Computed values

- ScMgCBr (P63mc, no. 186): HSE computed band gap Eg 2.93 eV